PW6B95-D3(BJ)//ωB97X-D3(BJ) gives the gas-phase abstraction ScBr3 + GeH3 → ScBr2 + GeH3Br (remark: the same calculation in ωB97M-V missed its lab check on activation energies; the saddle lies below the separated products; a lower saddle may exist) an activation enthalpy at 298 K (from separated reactants, doublet path) of -6.6 kJ/mol.

PBE0-D3(BJ)//ωB97X-D3(BJ) predicts that the gas-phase reaction MoH2Cp2 + SiCl(OSiH3)3 → MoHCp2Cl + SiH(OSiH3)3 (second reactant: a molecular model of a chloride; surface modeled: silica) (remark: not checked against measurements) has an activation enthalpy at 298 K (from separated reactants, singlet path) of 135.1 kJ/mol.

PBE0-D3(BJ)//ωB97X-D3(BJ) gives the homogeneous gas-phase silylation step NbI5 + SiH2Cl2 → Nb(SiHCl2)I4 + HI (remark: not checked against measurements) an activation enthalpy at 298 K (from separated reactants, singlet path) of 71.2 kJ/mol.

PBE0-D3(BJ)//ωB97X-D3(BJ) predicts that the protolysis of cyclopentadienyl(nitrosyl)nickel by N2H4 in the gas phase, giving Ni(NH2NH)(NO) and cyclopentadiene (remark: the same calculation in ωB97M-V missed its lab check on activation energies; the saddle lies below the separated products; spin-contaminated) has an activation enthalpy at 298 K (from separated reactants, singlet path) of 120.5 kJ/mol.

ωB97M-V//ωB97X-D3(BJ) (ωB97X-V for some structures) gives the gas-phase abstraction Ni(N,N,N',N'-tetramethylethylenediamine)Cl2 + NH2 → Ni(CH3N(CH2)CH2CH2N(CH3)CH3)Cl2 + NH3 (tmeda: tetramethylethylenediamine) (remark: this method missed its lab check on activation energies; spin-contaminated) an activation enthalpy at 298 K (from separated reactants, doublet path) of 47.9 kJ/mol.

PBE0-D3(BJ)//ωB97X-D3(BJ) predicts that the abstraction reaction IrCl(CO)3 + SiH3 → Ir(CO)3 + SiH3Cl in the gas phase (remark: the same calculation in ωB97M-V missed its lab check on activation energies; the saddle lies below the separated products; strong spin-orbit coupling is left out) has an activation enthalpy at 298 K (from separated reactants, doublet path) of -68.1 kJ/mol.

r²SCAN-D4//ωB97X-D3(BJ) predicts that the gas-phase protolysis MoO2(acac)2 + HN(CH3)2 → MoO2(N(CH3)2)(acac) + Hacac (Hacac: acetylacetone (enol), acac: acetylacetonate) (remark: the same calculation in ωB97M-V missed its lab check on activation energies; the saddle lies below the separated products) has an activation enthalpy at 298 K (from separated reactants, singlet path) of 8.6 kJ/mol.

r²SCAN-D4//ωB97X-D3(BJ) predicts that the gas-phase abstraction Ir(Me-amd)(CO)2 + H → Ir(CH3NC(CH2)NCH3)(CO)2 + H2 (Me-amd: N,N'-dimethylacetamidinate) (remark: the same calculation in ωB97M-V missed its lab check on activation energies) has an activation enthalpy at 298 K (from separated reactants, doublet path) of -0.3 kJ/mol.

r²SCAN-D4//ωB97X-D3(BJ) predicts that the gas-phase ligand exchange Rh(hfac)(CO)2 + SiH2Cl2 → RhH(CO)2 + SiHCl2OC(CF3)(CHC(CF3)(O)) (hfac: hexafluoroacetylacetonate) (remark: not checked against measurements; the saddle lies below the separated products) has an activation enthalpy at 298 K (from separated reactants, singlet path) of 80.9 kJ/mol.

PBE0-D3(BJ)//ωB97X-D3(BJ) predicts that the gas-phase proton-transfer reaction SiF3I + HI → SiF2I2 + HF (remark: the same calculation in ωB97M-V missed its lab check on activation energies) has an activation enthalpy at 298 K (from separated reactants, singlet path) of 159.5 kJ/mol.

PBE0-D3(BJ)//ωB97X-D3(BJ) gives the gas-phase reaction Mo((CH3)3CN)2(N(CH3)2)2 + SiH3OH → Mo((CH3)3CNH)((CH3)3CN)(N(CH3)2)2(OSiH3) (second reactant: a molecular model of a lone silanol, in its smallest model; surface modeled: silica) (remark: not checked against measurements) an activation enthalpy at 298 K (from separated reactants, singlet path) of 10.0 kJ/mol.

ωB97M-V//ωB97X-D3(BJ) gives the gas-phase addition Mo((CH3)3CN)2Cl2 + HI → Mo((CH3)3CNH)((CH3)3CN)Cl2I (remark: not checked against measurements) an activation enthalpy at 298 K (from separated reactants, singlet path) of 12.5 kJ/mol.

CCSD(T)//ωB97X-D3(BJ) predicts that the abstraction reaction SiCl(CH3)3 + GeH3 → Si(CH3)3 + GeH3Cl in the gas phase (remark: the same calculation in ωB97M-V missed its lab check on activation energies; its basis overbinds saddles with such heavy atoms, so the barrier is probably too low) has an activation enthalpy at 298 K (from separated reactants, doublet path) of 119.2 kJ/mol.

r²SCAN-D4//ωB97X-D3(BJ) gives the gas-phase protonolysis MoOCl3 + HN(CH3)2 → MoO(N(CH3)2)Cl2 + HCl (remark: the same calculation in ωB97M-V missed its lab check on activation energies) an activation enthalpy at 298 K (from separated reactants, doublet path) of 4.5 kJ/mol.

r²SCAN-D4//ωB97X-D3(BJ) predicts that the gas-phase protolysis ReCl5 + H2O2 → Re(OOH)Cl4 + HCl (remark: the same calculation in ωB97M-V missed its lab check on activation energies; strong spin-orbit coupling is left out) has an activation enthalpy at 298 K (from separated reactants, triplet path) of -16.5 kJ/mol.

PW6B95-D3(BJ)//ωB97X-D3(BJ) predicts that the gas-phase proton-transfer reaction WH3F3 + H2 → WH4F2 + HF (remark: the same calculation in ωB97M-V missed its lab check on activation energies) has an activation enthalpy at 298 K (from separated reactants, singlet path) of 117.6 kJ/mol.

r²SCAN-D4//ωB97X-D3(BJ) gives the oxidative addition reaction Ir(CH2CHCH2)(CO)3 + HI → IrH(CH2CHCH2)I(CO)3 in the gas phase (remark: the same calculation in ωB97M-V missed its lab check on activation energies; part of the path wasn't followed, so the barrier may be higher) an activation enthalpy at 298 K (from separated reactants, singlet path) of 27.1 kJ/mol.

ωB97M-V//ωB97X-D3(BJ) predicts that the gas-phase abstraction Sc(MeCp)3 + CH3 → Sc(cyclo[C(CH2)CHCHCHCH])(MeCp)2 + CH4 (remark: this method missed its lab check on activation energies) has an activation enthalpy at 298 K (from separated reactants, doublet path) of 37.9 kJ/mol.

PW6B95-D3(BJ)//ωB97X-D3(BJ) gives the gas-phase ligand exchange between Hf(N(CH3)2)4 and Si2H6 yielding Hf(N(CH3)2)3(SiH3) and SiH3N(CH3)2 (remark: not checked against measurements; the saddle lies below the separated products) an activation enthalpy at 298 K (from separated reactants, singlet path) of 27.6 kJ/mol.

ωB97M-V//ωB97X-D3(BJ) predicts that the gas-phase abstraction Cu(P(CH3)3)(acac) + NH2 → Cu(CH3C(O)CHC(CH2)O)(P(CH3)3) + NH3 (acac: acetylacetonate) (remark: this method missed its lab check on activation energies) has an activation enthalpy at 298 K (from separated reactants, doublet path) of 27.2 kJ/mol.

PW6B95-D3(BJ)//ωB97X-D3(BJ) gives the gas-phase protolysis ZrCl4 + (CH3)2NNH2 → Zr(CH3N(CH3)NH)Cl3 + HCl (remark: the same calculation in ωB97M-V missed its lab check on activation energies) an activation enthalpy at 298 K (from separated reactants, singlet path) of 8.9 kJ/mol.

PW6B95-D3(BJ)//ωB97X-D3(BJ) gives the gas-phase ligand exchange via proton transfer Al(C2H5)3 + CH3C(O)OH → Al(CH3C(O)O)(C2H5)2 + C2H6 (remark: the same calculation in ωB97M-V missed its lab check on activation energies) an activation enthalpy at 298 K (from separated reactants, singlet path) of -89.6 kJ/mol.

PW6B95-D3(BJ)//ωB97X-D3(BJ) gives the gas-phase ligand exchange Ir(hfac)(CO)2 + SiH2Cl2 → IrCl(CO)2 + SiH2ClOC(CF3)(CHC(CF3)(O)) (hfac: hexafluoroacetylacetonate) (remark: not checked against measurements; the saddle lies below the separated products) an activation enthalpy at 298 K (from separated reactants, singlet path) of 89.6 kJ/mol.

PW6B95-D3(BJ)//ωB97X-D3(BJ) gives the gas-phase proton-transfer reaction Sn(CH3)3Cl + HCl → Sn(CH3)2Cl2 + CH4 (remark: the same calculation in ωB97M-V missed its lab check on activation energies) an activation enthalpy at 298 K (from separated reactants, singlet path) of 77.3 kJ/mol.